Computed values

compound & space group & functional & remark & formation energy from the elements [eV per atom] \\
\hline
MnPS₃ & C2/m, no. 12 & MACE-MPA-0 (machine-learned potential) & doubtful: it includes the strain energy of another functional's geometry & -0.39 \\
cobalt nickel silicide CoNi₃Si₈ & I4/mmm, no. 139 & r2SCAN meta-GGA & - & -0.41 \\
ordered In₀.₅Al₀.₅Sb & P-4m2, no. 115 & DFT (PBEsol) & - & -0.09 \\
Fe₄O₃F₅ & Cmcm, no. 63 & DFT (PBEsol) & not the ground state & -1.64 \\